{"formula": "4H-carborundum", "case": "pair made of Al at the Si position and Ti at the Si position, 4H polytype, charge -1, on the Si site with 4 C at 1.89 to 1.90 Å and the Si site with 4 C at 1.88 to 1.89 Å, atom: Ti with 4 C at 1.97 to 2.02 Å, part of the defect", "xc": "r2SCAN ΔSCF", "remark": "such values missed their lab check, which had only other elements", "Ti 2p XPS chemical shift vs. Ti on the Si site (q = 0) [eV]": -0.53, "initial-state contribution to the Ti 2p core-level shift relative to substitutional Ti on the Si site in charge state 0 [eV]": -0.54, "final-state contribution to the Ti 2p core-level shift relative to Ti on the Si site in charge state 0 [eV]": 0.01}
{"formula": "gas-phase protolysis Ru(Me-amd)2(CO)2 + CH3OH → Ru(Me-amd)(CH3O)(CO)2 + HMe-amd", "case": "HMe-amd: N,N'-dimethylacetamidine, Me-amd: N,N'-dimethylacetamidinate", "xc": "PW6B95-D3(BJ)//ωB97X-D3(BJ)", "remark": "the same calculation in ωB97M-V missed its lab check on activation energies; the saddle lies below the separated products", "H(TS) − H(separated reactants) at 298 K on the singlet (S = 0) surface [kJ mol⁻¹]": 34.3}
{"formula": "InAlP2", "sg": "P-4m2", "case": "Re at the Al position", "xc": "r2SCAN", "remark": "the spin is unsure", "unpaired electron number in the q = +2 state": 2, "unpaired electron number in the q = +1 state": 1, "unpaired electron number in the q = 0 state": 0.0, "unpaired electron number in the q = -1 state": 1, "m_loc(Re), q = +2, PAW-sphere projection [Bohr magnetons]": 1.25, "m_loc(Re), q = +1, PAW-sphere projection [Bohr magnetons]": 0.62}
{"formula": "moly disilicide (MoSi2)", "sg": "I4/mmm", "case": "unsupported (101) film with a thickness of 1.19 nm, made, 12-atomic-layer slab, both surfaces Si-terminated, unrelaxed spacing of 0.99 Å to the subsurface Mo layer, ordered F adlayer (7.4 atoms/nm²) on the top surface, T = 300 K, transport along [1-1-1]", "xc": "PBEsol on rescaled r2SCAN geometries", "remark": "not checked against measurements", "G_ball/W (ΔEF = -0.2 eV) [G₀/nm]": 3.53, "G_ball/W (ΔEF = -0.1 eV) [G₀/nm]": 3.63, "G_ball/W (ΔEF = +0.1 eV) [G₀/nm]": 3.42, "G_ball/W (ΔEF = +0.2 eV) [G₀/nm]": 2.84}
{"formula": "rhombohedral BaTiO3", "sg": "R3m", "case": "Er on Ti's site, with the pure elements as reservoirs", "xc": "r2SCAN with HSE06 band edges", "remark": "the guest's 4f shell is frozen; not checked against measurements", "formation energy (EF = Eg/2) [eV]": 0.86, "stable charge state q at midgap EF [e]": -1}
{"formula": "In-for-P substitution near the interface of Al2O3 with In-terminated InP(001)", "case": "1.1 Å into the InP from interface 2, the lower cation-terminated (001) face of InP against Al2O3, at a site bonded to 4 In", "xc": "r2SCAN", "remark": "one site in one model; one charge is only metastable; includes a wider rearrangement of the stack; the same calculation in HSE06 missed its lab check", "thermodynamic charge transition level ε(+3/+2) referenced to the InP valence band maximum [eV]": -0.09, "thermodynamic charge transition level ε(0/-1) referenced to the InP valence band maximum [eV]": 1.05, "thermodynamic charge transition level ε(-1/-2) referenced to the InP valence band maximum [eV]": 1.31}
{"formula": "interstitial O near the interface of Al2O3 on 4H-SiC(0001)", "case": "0.4 Å into the amorphous Al2O3 from interface 2, the C face, (000-1), of 4H-SiC against Al2O3, bonded to 3 Si at charge +2, bonded to 2 Al + 1 C at charge -2, Fermi level at the VBM of 4H-SiC, against O2 molecules", "xc": "HISS", "remark": "one site in one model; includes a wider rearrangement of the stack; the defect moves or rebonds away from this site; not checked against measurements", "formation energy (q = -2) [eV]": 0.53}
{"formula": "gas-phase oxidative addition of CH4 to Ru(C6H6) to form RuH(C6H6)(CH3)", "xc": "ωB97X-D3(BJ)", "d(C–H) of the broken bond in the product [Å]": 2.37, "product Mayer bond order for the broken carbon–hydrogen bond": 0.05, "new Ru–C bond length in the product [Å]": 2.05, "Mayer bond order of the new Ru-C bond in the product": 0.99, "new Ru–H bond length in the product [Å]": 1.60, "Mayer bond order of the new Ru-H bond in the product": 0.89}
{"formula": "gas-phase reaction W(OH)Cl5 + H2O → W(OH)2Cl4 + HCl", "xc": "transition-state theory with Eckart tunneling on PW6B95-D3(BJ)//ωB97X-D3(BJ)", "remark": "the same calculation in ωB97M-V missed its lab check on rates", "log10 rate constant (cm3 molecule-1 s-1, 100 °C, high-P limit)": -24.0, "log10 rate constant (cm3 molecule-1 s-1, 200 °C, high-P limit)": -21.9, "log10 rate constant (cm3 molecule-1 s-1, 300 °C, high-P limit)": -20.5, "log10 rate constant (cm3 molecule-1 s-1, 400 °C, high-P limit)": -19.5}
{"formula": "interfacial N dangling bond backed by two Si and one Ga, with H added, in Si3N4 on the polar faces of GaN", "case": "1.1 Å into amorphous Si3N4 from interface 1 (Ga face, (0001), of GaN)", "xc": "HSE06", "remark": "one site in one model; a lower structure may be missing; a form with H as a separate proton is probably lower; not checked against measurements", "binding energy of H relative to an interstitial H 1.8 Å into the amorphous Si3N4, EF at the valence-band maximum of GaN (positive = bound) [eV]": -2.83}
{"formula": "GaN (hexagonal, P63mc) with 6.25% Sc occupancy on the Ga site (2.7×10²¹ cm⁻³)", "case": "neutral dopants on a regular lattice, r2SCAN cell of the dopant-free crystal, SOC off", "xc": "LAK on r2SCAN geometries", "remark": "not checked against measurements", "rms electron–impurity matrix element times supercell volume at momentum transfer 0.61 Å⁻¹, 1.21 eV from the band edge [eV Å³]": 10}
{"formula": "transition state of oxygen in-diffusion at the silicon-terminated IrSi(011) surface", "case": "axes b < a < c, the most weakly bound atom of an adsorbed layer of 5.1 O atoms/nm² (4 per cell), with the others left on the surface, between its most stable site on the surface and that up to 2.15 Å deep", "xc": "rev-vdW-DF2", "remark": "the layer reconstructs the surface, and other reconstructions may be lower; a whole plane shifted sideways, so it may depend on the slab's size; the saddle leads to a state with another adatom moved", "magnitude of the largest host-atom displacement from all O in the simulation cell [Å]": 1.66, "energy cost of the host-lattice distortion caused by all O atoms in the cell together [eV]": 3.41}
{"formula": "TiAlN2", "sg": "I41/amd", "case": "bound Br–vacancy pair, with the vacancy on the N site,, Br environment Al_3Ti_3N_10, vacancy formation included, chemical potentials: Br from Br2 gas, removed N from the pure element", "xc": "RPBE on rescaled r2SCAN geometries", "remark": "not checked against measurements", "E_sol (no ZPE) [eV]": 7.14, "ZPE-corrected solution energy (ZPE from r2SCAN) [eV]": 7.18}
{"formula": "amorphous InGaO_x (In/Ga = 1/2)", "case": "In atom (with a share of the trapped electrons; neighbours O at 2.13, 2.15, 2.16 and 2.18 Å; nearest metal Ga at 2.55 Å; 2.09 Å from the defect) at an O vacancy (charge 0; the missing O was bonded to 2 In and 1 Ga; nearest metals Ga at 1.4 Å, In at 2.1 Å, In at 2.5 Å, Ga at 2.9 Å and Ga at 3.3 Å)", "xc": "LAK ΔSCF on r2SCAN geometries", "remark": "not checked against measurements; a learned potential made the glass", "ΔBE(In 3d) relative to the In mean in the defect-free film [eV]": -0.82}
{"formula": "regular As-As bond with added NH near the interface of Al2O3 on As-terminated In0.5Ga0.5As(001)", "case": "top interface Al2O3/In0.5Ga0.5As(001) with As termination, no. 1, 1.2 Å on the In0.5Ga0.5As side", "xc": "HSE06", "remark": "one site in one model; shallow levels aren't counted; a lower structure may be missing; includes a wider rearrangement of the stack", "preferred charge state in the p-type limit (Fermi level at the In0.5Ga0.5As VBM) [e]": 1, "stable charge state for the Fermi level at the In0.5Ga0.5As conduction band minimum [e]": 0.00}
{"formula": "initially clean Cu2O(111) with 9.7 adsorbed HCl molecules per nm²", "case": "removal of one surface atom as H2O(g), surface unit cell of 1.24 nm²", "xc": "r2SCAN+rVV10", "remark": "not checked against measurements; a rebuilt layer, which a real surface needn't reach; an upper bound", "E_rem, lowest value among the sites found, any ligands sourced from the surface [eV]": 0.85}
{"formula": "alpha-aluminium oxide", "case": "pair made of N at the O position and Zn at the Al position, charge +1, spin 1/2, about C1 symmetry, nucleus: Al with 5 O at 1.86 to 1.96 Å and 1 N at 2.03 Å, 2.03 Å from the atom with the most spin", "xc": "HSE06", "remark": "this charge is never the stable one; the isotropic part lacks core polarization", "smallest-magnitude principal component of A(²⁷Al) [MHz]": -18.6, "intermediate-magnitude principal value of the ²⁷Al hyperfine tensor [MHz]": -20.7, "largest-magnitude principal value of the ²⁷Al hyperfine tensor [MHz]": -21.1}
{"formula": "amorphous Ga-Zn oxide (Ga:Zn = 1:5)", "case": "Zn atom (bonded to 4 O; 3.47 Å from the defect) at an O vacancy holding one H (charge +1; as H on metal; the missing O was bonded to 1 Ga and 2 Zn; nearest metals Ga at 1.7 Å, Zn at 1.9 Å, Zn at 2.1 Å, Ga at 3.2 Å and Zn at 3.2 Å)", "xc": "r2SCAN", "remark": "not checked against measurements; a learned potential made the glass; without the cell's charged background, about 0.2 eV higher per unit of positive charge; with the core hole its sign may differ", "Zn 1s XPS binding energy shift (initial-state approximation) referenced to the mean of all Zn sites in the defect-free film [eV]": 0.09, "initial-state zinc 1s core-electron binding energy minus that of the same atom without the defect [eV]": 0.00}
{"formula": "monoclinic zirconium oxide", "sg": "P21/c", "case": "Pt at the Zr position, charge -1, spin 1/2, about C1 symmetry, nucleus: Pt with 6 O at 1.98 to 2.29 Å, part of the defect and with the most spin", "xc": "r2SCAN on HSE06 geometries", "remark": "this charge is never the stable one", "N↑ − N↓ in the atom's Voronoi cell [electrons]": 0.639}
{"formula": "fluorine-terminated m-HfO2(-111) with a F surface density of 18.3 nm⁻²", "case": "reaction Hf(DME)* + 4 F* → Hf vacancy + HfF4(DME)(g) (DME = 1,2-dimethoxyethane) at a top Hf atom (originally bonded to 6 F; already out on the surface, 6.3 Å from its lattice site), surface: rebuilt, cell area: 1.31 nm²", "xc": "ωB97M-V//r2SCAN+rVV10", "remark": "not checked against measurements; includes a rearrangement of the surface; the surface has many rebuilt forms, and lower ones may exist; the surface is metastable, as it has a lower form", "desorption energy of the volatile etch product [eV]": 3.72}
{"formula": "the aqueous cleavage of the Si-O bond of SiF3-OPO(OH)2 (a cluster model of phosphosilicate glass) by water (helped by H3PO4)", "case": "3 further explicit waters, etchant at 1 mol/L, associative path", "xc": "r2SCAN-D4/SMD//B3LYP-D4", "remark": "this method missed its lab check", "effective activation Gibbs energy at 25 °C (maximum rise above the lowest preceding minimum, reactants and off-path minima included) [kJ mol⁻¹]": 34.1, "log10 of the Eyring rate constant per bond (s⁻¹) at 25 °C and 1 M etchant": 6.8}
{"formula": "o-hafnium dioxide", "sg": "Pca21", "case": "W at the Hf position, charge -3, spin 1/2, about C1 symmetry, nucleus: Hf with 7 O at 2.06 to 2.20 Å, 3.48 Å from the atom with the most spin", "xc": "r2SCAN on HSE06 geometries", "remark": "hardly checked against measurements for such a metal; the electron may be partly the host's own; the isotropic part lacks core polarization", "isotropic hyperfine coupling constant of ¹⁷⁷Hf [MHz]": 12.4, "dipolar ¹⁷⁷Hf hyperfine coupling constant T (A∥ = a_iso + 2T) [MHz]": 0.36}
{"formula": "Si-Si bond-breaking attack of OH⁻(aq) on the Si(OH)3-SiH2SiH3 cluster model of silicon", "case": "3 extra explicit H2O, [etchant] = 1 M, associative pathway", "xc": "DLPNO-CCSD(T)/CBS//B3LYP-D4 plus ωB97M-V/SMD solvation", "remark": "this method missed its lab check", "Gibbs free energy barrier at 25 °C (largest rise from the reactants or any preceding minimum) [kJ mol⁻¹]": 53.4, "log10 of the Eyring rate constant per bond (s⁻¹) at 25 °C and 1 M etchant": 3.4}
{"formula": "La-doped ZnO (P63mc, 1.39% of Zn sites substituted, 5.9×10²⁰ cm⁻³)", "case": "neutral dopants on a regular lattice, r2SCAN cell of the dopant-free crystal, SOC off", "xc": "TASK on r2SCAN geometries", "remark": "not checked against measurements", "rms electron–impurity matrix element times supercell volume at momentum transfer 0.40 Å⁻¹, 0.54 eV from the band edge [eV Å³]": 61}